DFT results

r²SCAN gives tetragonal AgCuZnSnTe4 (I-4) an elastic shear modulus of 19 GPa and a Young's modulus E of 51 GPa.
r²SCAN predicts that rhombohedral NaCaSi4 (R3m) has an elastic shear modulus of 33 GPa and a Young's modulus E of 82 GPa.
r²SCAN predicts that rhombohedral Gd2Al3 (R-3m) has an elastic shear modulus of 40 GPa and a Young's modulus E of 100 GPa.
r²SCAN predicts that Zn15Hf16WO48 (P1) has an elastic shear modulus of 73 GPa and a Young's modulus E of 195 GPa.
GGA-PBEsol gives Ba3Pd2Zn3 (Cmcm) an elastic shear modulus of 13 GPa and a Young's modulus E of 36 GPa.
r2SCAN+U gives triclinic Cu7V6O19 (P-1) an elastic shear modulus of 34 GPa and a Young's modulus E of 95 GPa.
r2SCAN+U gives triclinic Y16Mo15O48Te (P-1) an elastic shear modulus of 65 GPa and a Young's modulus E of 174 GPa.
r²SCAN gives monoclinic Cs2GeSe3 (C2/m) an elastic shear modulus of 6 GPa and a Young's modulus E of 15 GPa.
r2SCAN+rVV10 gives triclinic PdHg8As15 (P1) an elastic shear modulus of 9 GPa and a Young's modulus E of 25 GPa.
r²SCAN predicts that triclinic Ti2Ta4Nb5 (P-1) has an elastic shear modulus of 41 GPa and a Young's modulus E of 115 GPa.
r²SCAN gives orthorhombic SrCu2GeSe4 (Ama2) an elastic shear modulus of 25 GPa and a Young's modulus E of 64 GPa.
r2SCAN+rVV10 predicts that monoclinic ordered LaI1.5Cl1.5 (Cm) has an elastic shear modulus of 11 GPa and a Young's modulus E of 29 GPa.
r²SCAN gives orthorhombic Cu6Al5 (Cmm2) an elastic shear modulus of 72 GPa and a Young's modulus E of 183 GPa.
r2SCAN+U predicts that SnV3O9 (Cc) has an elastic shear modulus of 26 GPa and a Young's modulus E of 63 GPa.
r²SCAN gives SnGeO4 (Cmmm) an elastic shear modulus of 118 GPa and a Young's modulus E of 302 GPa.
r²SCAN gives Mg2ZnTe3 (Cc) an elastic shear modulus of 16 GPa and a Young's modulus E of 43 GPa.